Simulation summary

At the DFT (r2SCAN) level, PtCuTi (P6_3/mmc) (in the TiIrPt lattice) shows a product of resistivity and electron mean free path along the c direction of 5.693 10⁻¹⁶ Ω m².
At the DFT (PBEsol) level, Cd5Ba (P6/mmm) shows a product of resistivity and electron mean free path along the c direction of 13.13 10⁻¹⁶ Ω m², a Poisson's ratio (Hill) of 0.295, a polycrystalline longitudinal elastic wave velocity v_l of 3.181 km/s, a S-wave velocity of the polycrystalline material of 1.714 km/s and an elastic-constant Debye temperature T_D of 194.0 K.
According to DFT (r2SCAN), Au5Y (P4/mmm) has a product of resistivity and electron mean free path along the c direction of 12.57 10⁻¹⁶ Ω m².
At the DFT (r2SCAN) level, Zn2AgZr3 (P4/mmm) (remark: doubtful: it relaxed to a cell whose proportions differ from the given one's by over 8%) shows a product of resistivity and electron mean free path along the c direction of 25.16 10⁻¹⁶ Ω m².
According to DFT (PBEsol), Mg3YCa2 (P4/mmm) has a product of resistivity and electron mean free path along the c direction of 16.07 10⁻¹⁶ Ω m² and a Poisson's ratio (Hill) of 0.283.
According to DFT (r2SCAN), Ca2SrSi (P4/mmm) has a product of resistivity and electron mean free path along the c direction of 16.42 10⁻¹⁶ Ω m².
At the DFT (r2SCAN) level, ZnAgCdPt (P4mm) (in the PtAuAgZn lattice) shows a product of resistivity and electron mean free path along the c direction of 10.46 10⁻¹⁶ Ω m².
At the DFT (r2SCAN) level, Al2CuBa2 (R-3m) shows a product of resistivity and electron mean free path along the c direction of 31.53 10⁻¹⁶ Ω m².
According to DFT (PBEsol), Zn2AgAu2La (P-3m1) (in the SrAu2AgZn2 lattice) has a product of resistivity and electron mean free path along the c direction of 17.36 10⁻¹⁶ Ω m².
At the DFT (r2SCAN) level, Pt3Se2 (R32) shows a product of resistivity and electron mean free path along the c direction of 16.57 10⁻¹⁶ Ω m².
At the DFT (r2SCAN) level, BaAlAu2Zn (I-4m2) (on the lattice of BaMgAu2Zn) shows a product of resistivity and electron mean free path along the c direction of 30.75 10⁻¹⁶ Ω m².
At the DFT (PBEsol) level, Al2CuRu (R3m) (in the AgCuAl2 lattice) shows a product of resistivity and electron mean free path along the c direction of 8.461 10⁻¹⁶ Ω m².
According to DFT (r2SCAN), YPd2Al3 (P6/mmm) (on the lattice of YCu2Al3) has a product of resistivity and electron mean free path along the c direction of 11.89 10⁻¹⁶ Ω m².
At the DFT (r2SCAN) level, Ga3PdBa (I4mm) shows a product of resistivity and electron mean free path along the c direction of 21.80 10⁻¹⁶ Ω m².
According to DFT (r2SCAN), Zr2ScN3 (P-3m1) has a product of resistivity and electron mean free path along the c direction of 14.27 10⁻¹⁶ Ω m².
According to DFT (PBEsol), AlSr (R-3m) has a product of resistivity and electron mean free path along the c direction of 56.06 10⁻¹⁶ Ω m².